DFT results

Crystal & Symmetry & Functional & Result \\
\hline
PtSc₃Si₃ & Pnma & r2SCAN & nearest neighbours (Si–Si) 2.37 Å; nearest neighbours (Pt–Si) 2.40 Å; nearest neighbours (Sc–Si) 2.71 Å \\
Ag₂CdSeSiTe₃ & Cm & r2SCAN+rVV10 shifted to the HSE06 gap & calculated onset above band gap 0.13 eV; onset of direct absorption at 10 per μm 2.22 eV; direct absorption at 589 nm 9.1 per μm; efficiency of an ideal solar cell 0.5 μm thick by direct absorption 29.0 % \\
CoFeIr₂ & I4̄m2 & r2SCAN & absorption of a small sphere in water (400 to 700 nm) 7.7 μm²/μm³; absorption of a small sphere in water (700 to 1350 nm) 3.3 μm²/μm³ \\
LiCuPu2O2Se2 & P-4m2 & r2SCAN & site moments (Pu) 4.36 μB \\